{"formula": "interstitial-site N at the 70° asymmetric boundary joining (10 -6 -4 1) and (8 -6 -2 -9) grain surfaces in Ru (hcp)", "case": "site ranked 1 of 130 from the most stable by a learned potential, 0.99 solute atoms per nm²", "xc": "RPBE", "remark": "not checked against measurements", "segregation energy relative to the most stable bulk Ru site (negative = bound) [eV]": -2.08}
{"formula": "low-density amorphous InGaZnO4 (5.24 g/cm³)", "case": "O atom (bonded to 2 Ga and 1 Zn; 2.96 Å from the defect) at an O vacancy (charge 0; the missing O was bonded to 2 Ga and 2 Zn; nearest metals Ga at 1.5 Å, Ga at 1.6 Å, Zn at 2.5 Å, Zn at 3.3 Å and Zn at 3.6 Å)", "xc": "r²SCAN", "remark": "not checked against measurements; a learned potential made the glass; with the core hole its sign may differ", "O 1s binding energy shift in the initial-state approximation, relative to the O mean in the pristine film [eV]": 0.25, "initial-state O 1s core-level binding energy shift relative to the same atom in the defect-free structure [eV]": -0.14}
{"formula": "monoclinic hafnium(IV) oxide", "case": "Mg replacing Hf, charge -2", "xc": "GGA-PBEsol", "interatomic distance r(Mg–O) to the 4th closest O atom [angstrom]": 2.18, "bond-stretching force constant k between Mg and its 4th closest O atom [eV/Å²]": 0.1, "interatomic distance r(Mg–O) to the 5th closest O atom [angstrom]": 2.24, "bond-stretching force constant k between Mg and its 5th closest O atom [eV/Å²]": -0.8, "interatomic distance r(Mg–O) to the 6th closest O atom [angstrom]": 2.26, "bond-stretching force constant k between Mg and its 6th closest O atom [eV/Å²]": -0.7}
{"formula": "strained Si0.75Ge0.25(001)-(2×1):H, lattice-matched in plane to Si (−1.0%), with the reaction site excluded from the H coverage", "case": "reaction SiHCl3(g) → SiHCl2* + Cl* (dissociative adsorption) at the two atoms of one dimer (bare Ge and bare Ge), 2.36 nm² cell", "xc": "r²SCAN+rVV10", "remark": "one random arrangement of the alloy", "TS distance between the Si and Ge atoms that become bonded [angstrom]": 2.84, "TS distance between the Cl and Ge atoms that become bonded [angstrom]": 2.49, "TS bond length of the Si–Cl bond that is cleaved [angstrom]": 2.19, "lower bound on the TS imaginary frequency [cm^-1]": 65}